DFT results

HgSnAs2 (I-42d), (001) face
functional: r2SCAN+rVV10
E_surf: 0.65 J/m2

MgGa2O4 (P4122), (100) surface
functional: r²SCAN
E_surf: 1.70 J/m2